Simulation summary

* H3O⁺-assisted hydrolysis of Si(OH)2F–CH3 (a cluster mimicking low-k organosilica) at the Si–C bond in water, associative pathway, 3 additional explicit waters, etchant concentration 1 mol/L: PBE0-D3(BJ)/SMD//B3LYP-D4 (remark: this method missed its lab check; probably too high, as the hydronium must stay beside the bond) ΔG‡(25 °C, largest rise from reactants or any earlier minimum) 188.3 kJ/mol, log10 of the Eyring rate constant per bond (s⁻¹) at 25 °C and 1 M etchant -20.2
* aqueous oxidation of the Si-Si bond of SiH(OH)-Si on an edge of a ten-atom cage cut from silicon and capped with H, as on a (100) face (a cluster model of silicon) by peracetic acid, 3 additional explicit water molecules, 1 M etchant, stepwise oxidation: PBE0-D3(BJ)/SMD//B3LYP-D4 (remark: this method missed its lab check; a lower path may exist) ΔG‡(25 °C, largest rise from reactants or any earlier minimum) 73.7 kJ/mol, log10 of the Eyring rate constant per bond (s⁻¹) at 25 °C and 1 M etchant -0.1
* aqueous cleavage of the Si-N bond of Si(NH2)2F-NHSiH3 (a cluster model of silicon nitride) by NH2OH (by its O), associative pathway, 3 additional explicit waters, etchant concentration 1 mol/L: ωB97M-V/C-PCM//B3LYP-D4 (remark: this method missed its lab check; probably overstates the barrier, as another protonated group would leave first; ωB97M-V's Si-N barriers are far below those from measured etch rates) ΔG‡(25 °C, largest rise from reactants or any earlier minimum) 60.1 kJ/mol, log10 of the Eyring rate constant per bond (s⁻¹) at 25 °C and 1 M etchant 2.3
* Ge cluster model GeH2(OH)-GeH3 undergoing Ge-Ge oxidation by peroxyacetic acid in water, 3 additional explicit water molecules, 1 M etchant, stepwise oxidation: ωB97M-V/SMD//B3LYP-D4 (remark: this method missed its lab check; B3LYP-D4 and ωB97M-V disagree, so the saddle may be misplaced; probably too high, as this functional overestimates saddles with a long O-O bond; ωB97M-V's barriers for Ge and SiGe are far above those from measured etch rates) ΔG‡(25 °C, largest rise from reactants or any earlier minimum) 109.7 kJ/mol, log10 of the Eyring rate constant per bond (s⁻¹) at 25 °C and 1 M etchant -6.4, common logarithm of the per-bond second-order rate constant k_2 in L mol⁻¹ s⁻¹ (Eyring theory, 25 °C, infinite dilution) -6.4
* Ga-As bond breaking by H3PO4(aq) in GaAs modeled as a Ga(OH)2(H2O)-AsH2 cluster, microsolvated by 4 extra waters, 1 mol/L etchant, metal binds the entering ligand first: PBE0-D3(BJ)/SMD//B3LYP-D4 (remark: this method missed its lab check; the metal has fewer neighbors than in many solids, so may react far more easily than its film; the metal may hold too few waters; ωB97M-V's barriers on metals are below measured ones) ΔG‡(25 °C, largest rise from reactants or any earlier minimum) 70.7 kJ/mol, log10 of the Eyring rate constant per bond (s⁻¹) at 25 °C and 1 M etchant 0.4
* reaction in which HCl cleaves the Zr–N bond of ZrF3-NHZr(OH)3, a model fragment of an oxidised zirconium nitride surface, in an aqueous medium, extra explicit H2O: 3, etchant: 1 mol/L, preassociated, pathway: metal binds incoming ligand first: ωB97M-V/SMD//B3LYP-D4 (remark: this method missed its lab check; the metal has fewer neighbors than in many solids, so may react far more easily than its film; the metal may hold too few waters; ωB97M-V's barriers on metals are below measured ones; forms with a further bridge, which can be much lower, were left out) ΔG‡(25 °C, largest rise from reactants or any earlier minimum) 63.2 kJ/mol, log10 of the reaction rate per bond in 1/s from the Eyring equation at 25 °C with the preassociated etchant complex at 1 M 1.7
* the aqueous cleavage of the Si-H bond of Si(OH)3-H by F⁻, 3 further explicit waters, etchant at 1 mol/L, associative path: DLPNO-CCSD(T)/CBS//B3LYP-D4 plus ωB97M-V/SMD solvation (remark: this method missed its lab check) ΔG‡(25 °C, largest rise from reactants or any earlier minimum) 80.9 kJ/mol, log10 of the Eyring rate constant per bond (s⁻¹) at 25 °C and 1 M etchant -1.4
* the aqueous cleavage of the Si-C bond of SiF3-CH3 (a cluster model of a low-k organosilicate) by acid hydrolysis with H3O⁺, 1 further explicit water, etchant at 1 mol/L, an alternative to the lowest path found, direct path with no adduct: PBE0-D3(BJ)/SMD//B3LYP-D4 (remark: this method missed its lab check; a structure keeps a stray imaginary mode; with so few waters the separated reactants lie too high, so the etchant seems too reactive) ΔG‡(25 °C, largest rise from reactants or any earlier minimum) 202.1 kJ/mol
* Ge-O bond breaking by HF(aq) in GeO2 modeled as a GeCl2(OH)-OGeH3 cluster, associative pathway, 3 additional explicit waters, etchant concentration 1 mol/L: ωB97M-V/SMD//B3LYP-D4 (remark: this method missed its lab check; the vibrations don't confirm a saddle) ΔG‡(25 °C, largest rise from reactants or any earlier minimum) 40.9 kJ/mol, log10 of the Eyring rate constant per bond (s⁻¹) at 25 °C and 1 M etchant 5.6, common logarithm of the per-bond second-order rate constant k_2 in L mol⁻¹ s⁻¹ (Eyring theory, 25 °C, infinite dilution) 5.6
* aqueous cleavage of the Hf-N bond of Hf(NH2)3-NHHf(NH2)3 (a cluster model of a nitrogen-rich nitride of Hf) by HF2⁻, +3 explicit H₂O, c(etchant) = 1 mol/L, metal first coordinates the entering group, alternative to the most favorable path found: ωB97M-V/C-PCM//B3LYP-D4 (remark: this method missed its lab check; the metal has fewer neighbors than in many solids, so may react far more easily than its film; the metal may hold too few waters; ωB97M-V's barriers on metals are below measured ones; forms with a further bridge, which can be much lower, were left out) ΔG‡(25 °C, largest rise from reactants or any earlier minimum) 80.6 kJ/mol
* aqueous cleavage of the Si-N bond of SiH2(NH2)-NHSiH3 (a cluster model of hydrogen-rich nitride or polysilazane) by F⁻, associative pathway, 3 additional explicit waters, etchant concentration 1 mol/L: ωB97M-V/SMD//B3LYP-D4 (remark: this method missed its lab check; ωB97M-V's Si-N barriers are far below those from measured etch rates) ΔG‡(25 °C, largest rise from reactants or any earlier minimum) 68.7 kJ/mol, log10 of the Eyring rate constant per bond (s⁻¹) at 25 °C and 1 M etchant 0.8, common logarithm of the per-bond second-order rate constant k_2 in L mol⁻¹ s⁻¹ (Eyring theory, 25 °C, infinite dilution) 0.8
* the aqueous cleavage of the Si-O bond of Si(OSiH3)3-OH (a cluster model of SiO2) by F⁻, 3 further explicit waters, etchant at 1 mol/L, associative path: r2SCAN-D4/SMD//B3LYP-D4 (remark: this method missed its lab check) ΔG‡(25 °C, largest rise from reactants or any earlier minimum) 78.9 kJ/mol, log10 of the Eyring rate constant per bond (s⁻¹) at 25 °C and 1 M etchant -1.0
* the aqueous cleavage of the B-O bond of BF2-OSi(OH)3 (a cluster model of borosilicate glass) by water, 3 further explicit waters, in pure water, associative path: r2SCAN-D4/SMD//B3LYP-D4 (remark: this method missed its lab check) ΔG‡(25 °C, largest rise from reactants or any earlier minimum) 45.6 kJ/mol, log10 of the Eyring rate constant per bond (s⁻¹) in pure water at 25 °C 4.8
* the aqueous cleavage of the Hf-O bond of Hf(OH)3-OHf(OH)3 (a cluster model of HfO2) by H2SO4, 3 further explicit waters, etchant at 1 mol/L, its parts already together, a path on which the metal first binds the new group: ωB97M-V/SMD//B3LYP-D4 (remark: this method missed its lab check; the metal has fewer neighbors than in many solids, so may react far more easily than its film; the metal may hold too few waters; ωB97M-V's barriers on metals are below measured ones; forms with a further bridge, which can be much lower, were left out) ΔG‡(25 °C, largest rise from reactants or any earlier minimum) 58.5 kJ/mol, log10 of the reaction rate per bond in 1/s from the Eyring equation at 25 °C with the preassociated etchant complex at 1 M 2.5
* aqueous oxidation of the Si-Si bond of SiF-Si at a corner of a ten-atom cage cut from silicon and capped with H, as on a (111) face (a cluster model of silicon) by peracetic acid, 3 additional explicit water molecules, 1 M etchant, stepwise oxidation: r2SCAN-D4/SMD//B3LYP-D4 (remark: this method missed its lab check) ΔG‡(25 °C, largest rise from reactants or any earlier minimum) 62.8 kJ/mol, log10 of the Eyring rate constant per bond (s⁻¹) at 25 °C and 1 M etchant 1.8
* aqueous-phase reaction of F⁻/NH4⁺ with the low-k OSG model cluster Si(OH)3–CH3 that breaks the Si–C bond, reactants plus 3 explicit H2O, preformed etchant complex conc. 1 M, associative mechanism: DLPNO-CCSD(T)/CBS//B3LYP-D4 plus ωB97M-V/SMD solvation (remark: this method missed its lab check) ΔG‡(25 °C, largest rise from reactants or any earlier minimum) 167.4 kJ/mol, log10 of the reaction rate per bond in 1/s from the Eyring equation at 25 °C with the preassociated etchant complex at 1 M -16.5